Computed values

1. α-Al2O3 (R-3c), Ag on Al's site, charge -2, Ag relaxed off the site, no free-carrier scattering, 1e20 defects/cm³, averaged over directions: PBEsol (partly with r2SCAN force constants) + T-matrix and Boltzmann transport (remark: the same calculation in r2SCAN missed its lab check on dopants that give free carriers; the defect's scattering is probably a little low; may not be converged in the phonon mesh) 300 K lattice thermal conductivity with phonon MFPs boundary-limited to 20 nm 10.0 W/(m K), 300 K lattice thermal conductivity with phonon MFPs boundary-limited to 100 nm 14.9 W/(m K), 300 K lattice thermal conductivity with phonon MFPs boundary-limited to 1000 nm 20.2 W/(m K)
2. zinc-blende Ge0.5Si0.5, substitutional Pt impurity at the Si site (Pt_Si), ordered model, neutral, 1e20 defects/cm³: r2SCAN + T-matrix and Boltzmann transport (remark: this method missed its lab check; may not be converged in the phonon mesh; rough, as its electronic state depends on the k-points; the real, disordered material conducts heat much less well; rough, as an atom is too loosely held to be harmonic) lattice thermal conductivity at 300 K with defect scattering from the mass difference only 41.2 W/(m K), LTC at 300 K with the defect modelled solely by changes in interatomic force constants 24.7 W/(m K)
3. cubic C (carbon) (Fd-3m), Au substitutional (Au_C), neutral, 3 unpaired electrons, 1e20 defects/cm³: PBEsol (partly with r2SCAN force constants) + T-matrix and Boltzmann transport (remark: the same calculation in r2SCAN missed its lab check; leaves out scattering by the defect's spin or reorientation; from a small supercell, whose images affect the defect strongly) lattice thermal conductivity at 300 K with defect scattering from the mass difference only 492 W/(m K), LTC at 300 K with the defect modelled solely by changes in interatomic force constants 887 W/(m K)
4. rutile SnO2 (P42/mnm), Li on Sn's site, charge -3, no free-carrier scattering, 1e20 defects/cm³, averaged over directions: PBEsol (partly with r2SCAN force constants) + T-matrix and Boltzmann transport (remark: the same calculation in r2SCAN missed its lab check on dopants that give free carriers) lattice thermal conductivity at 300 K with defect scattering from the mass difference only 32.6 W/(m K)
5. rhombohedral ZnInGaO4 (IGZO) (R3m), In vacancy, ordered model, charge -3, no free-carrier scattering, averaged over directions: PBEsol (partly with r2SCAN force constants) + T-matrix and Boltzmann transport (remark: the same calculation in r2SCAN missed its lab check on dopants that give free carriers; the defect's scattering is probably a little low; the real, disordered material conducts heat much less well; a lower structure may have been missed; this charge state may not be the stable one) lattice contribution to the thermal conductivity at 300 K with 1 × 10¹⁷ defects per cm³ 23.2 W/(m K), lattice thermal conductivity (LTC) with 1 × 10^18 defects/cm^3 at T = 300 K 23.1 W/(m K), κ_L at 300 K with 1 × 10¹⁹ defects/cm³ 21.8 W/(m K), lattice thermal conductivity κ_L (300 K, 1e20 defects/cm³) 15.6 W/(m K), phonon heat conductivity for 1 × 10²¹ defects per cubic centimeter at 300 K 6.72 W/(m K)
6. MgO (Fm-3m), B on Mg's site, charge +1, B relaxed off the site, no free-carrier scattering: HSE06 (partly with r2SCAN force constants) + T-matrix and Boltzmann transport (remark: the same calculation in r2SCAN missed its lab check on dopants that give free carriers; the defect's scattering is probably a little low) lattice contribution to the thermal conductivity at 300 K with 1 × 10¹⁷ defects per cm³ 54.8 W/(m K), lattice thermal conductivity (LTC) with 1 × 10^18 defects/cm^3 at T = 300 K 54.6 W/(m K), κ_L at 300 K with 1 × 10¹⁹ defects/cm³ 52.7 W/(m K), lattice thermal conductivity κ_L (300 K, 1e20 defects/cm³) 41.1 W/(m K), phonon heat conductivity for 1 × 10²¹ defects per cubic centimeter at 300 K 21.4 W/(m K)
7. beta-trisilicon tetranitride, substitutional Na impurity at the Si site (Na_Si), charge -3, no free-carrier scattering, 1e20 defects/cm³, averaged over directions: PBEsol (partly with r2SCAN force constants) + T-matrix and Boltzmann transport (remark: the same calculation in r2SCAN missed its lab check on dopants that give free carriers; the defect's scattering is probably a little low; this method makes the pure crystal's conductivity far too high) 300 K lattice thermal conductivity with phonon MFPs boundary-limited to 20 nm 14.0 W/(m K), 300 K lattice thermal conductivity with phonon MFPs boundary-limited to 100 nm 22.8 W/(m K), 300 K lattice thermal conductivity with phonon MFPs boundary-limited to 1000 nm 33.8 W/(m K)
8. zinc-blende BP (F-43m), interstitial Na, charge +1, no free-carrier scattering: PBEsol (partly with r2SCAN force constants) + T-matrix and Boltzmann transport (remark: the same calculation in r2SCAN missed its lab check on dopants that give free carriers) lattice contribution to the thermal conductivity at 300 K with 1 × 10¹⁷ defects per cm³ 495 W/(m K), lattice thermal conductivity (LTC) with 1 × 10^18 defects/cm^3 at T = 300 K 487 W/(m K), κ_L at 300 K with 1 × 10¹⁹ defects/cm³ 426 W/(m K), lattice thermal conductivity κ_L (300 K, 1e20 defects/cm³) 244 W/(m K), phonon heat conductivity for 1 × 10²¹ defects per cubic centimeter at 300 K 95.3 W/(m K)
9. wurtzite aluminium nitride (P6_3mc), substitutional P impurity at the Al site (P_Al), charge -2, P relaxed off the site, no free-carrier scattering, 1e20 defects/cm³, averaged over directions: PBEsol (partly with r2SCAN force constants) + T-matrix and Boltzmann transport (remark: the same calculation in r2SCAN missed its lab check on dopants that give free carriers; the defect's scattering is probably a little low) LTC at 300 K with the defect modelled solely by changes in interatomic force constants 84.7 W/(m K)
10. monoclinic hafnium dioxide (P2_1/c), substitutional Mg impurity at the Hf site (Mg_Hf), charge -2, no free-carrier scattering, 1e20 defects/cm³, averaged over directions: r2SCAN + T-matrix and Boltzmann transport (remark: this method missed its lab check on dopants that give free carriers; the defect's scattering is probably a little low; the host's anharmonic force constants fit less well than usual) 300 K lattice thermal conductivity with phonon MFPs boundary-limited to 20 nm 4.75 W/(m K), 300 K lattice thermal conductivity with phonon MFPs boundary-limited to 100 nm 7.09 W/(m K), 300 K lattice thermal conductivity with phonon MFPs boundary-limited to 1000 nm 9.71 W/(m K)
11. 4H-carborundum, substitutional Cu impurity at the Si site (Cu_Si), 4H polytype, hexagonal (h) Si site, neutral, 3 unpaired electrons, 1e20 defects/cm³, averaged over directions: HSE06 (partly with r2SCAN force constants) + T-matrix and Boltzmann transport (remark: the same calculation in r2SCAN missed its lab check; leaves out scattering by the defect's spin or reorientation; from a small supercell, whose images affect the defect strongly) lattice thermal conductivity at 300 K with defect scattering from the mass difference only 271 W/(m K), LTC at 300 K with the defect modelled solely by changes in interatomic force constants 283 W/(m K)
12. zinc-blende GaAs (F-43m), Cl on As's site, charge +2, no free-carrier scattering: HSE06 (partly with r2SCAN force constants) + T-matrix and Boltzmann transport (remark: the same calculation in r2SCAN missed its lab check on dopants that give free carriers; the defect's scattering is probably a little low; rough, as a distortion around the defect is nearly unstable) lattice contribution to the thermal conductivity at 300 K with 1 × 10¹⁷ defects per cm³ 45.9 W/(m K), lattice thermal conductivity (LTC) with 1 × 10^18 defects/cm^3 at T = 300 K 44.1 W/(m K), κ_L at 300 K with 1 × 10¹⁹ defects/cm³ 36.2 W/(m K), lattice thermal conductivity κ_L (300 K, 1e20 defects/cm³) 19.4 W/(m K), phonon heat conductivity for 1 × 10²¹ defects per cubic centimeter at 300 K 6.64 W/(m K)
13. BN (F-43m), interstitial F, charge +1, no free-carrier scattering, 1e20 defects/cm³: PBEsol (partly with r2SCAN force constants) + T-matrix and Boltzmann transport (remark: the same calculation in r2SCAN missed its lab check on dopants that give free carriers; the defect's scattering is probably a little low; from a small supercell, whose images affect the defect strongly) 300 K lattice thermal conductivity with phonon MFPs boundary-limited to 20 nm 59.5 W/(m K), 300 K lattice thermal conductivity with phonon MFPs boundary-limited to 100 nm 154 W/(m K), 300 K lattice thermal conductivity with phonon MFPs boundary-limited to 1000 nm 300 W/(m K)
14. zinc-blende indium(III) phosphide (F-43m), Li interstitial (Li_i), charge +1, no free-carrier scattering: PBEsol (partly with r2SCAN force constants) + T-matrix and Boltzmann transport (remark: the same calculation in r2SCAN missed its lab check on dopants that give free carriers; the defect's scattering is probably a little low) lattice contribution to the thermal conductivity at 300 K with 1 × 10¹⁷ defects per cm³ 51.1 W/(m K), lattice thermal conductivity (LTC) with 1 × 10^18 defects/cm^3 at T = 300 K 50.8 W/(m K), κ_L at 300 K with 1 × 10¹⁹ defects/cm³ 48.0 W/(m K), lattice thermal conductivity κ_L (300 K, 1e20 defects/cm³) 34.6 W/(m K), phonon heat conductivity for 1 × 10²¹ defects per cubic centimeter at 300 K 17.5 W/(m K)
15. diamond cubic elemental silicon (Fd-3m), B substitutional (B_Si), charge -1, no free-carrier scattering, 1e20 defects/cm³: HSE06 (partly with r2SCAN force constants) + T-matrix and Boltzmann transport (remark: the same calculation in r2SCAN missed its lab check on dopants that give free carriers) lattice thermal conductivity at 300 K with defect scattering from the mass difference only 153 W/(m K), LTC at 300 K with the defect modelled solely by changes in interatomic force constants 149 W/(m K)
16. β-gallia, substitutional N impurity at the O site (N_O), threefold (two tetrahedral Ga neighbors) O site, neutral, 1 unpaired electron, 1e20 defects/cm³, averaged over directions: PBEsol (partly with r2SCAN force constants) + T-matrix and Boltzmann transport (remark: the same calculation in r2SCAN missed its lab check; leaves out scattering by the defect's spin or reorientation) lattice thermal conductivity at 300 K with defect scattering from the mass difference only 17.0 W/(m K), LTC at 300 K with the defect modelled solely by changes in interatomic force constants 16.5 W/(m K)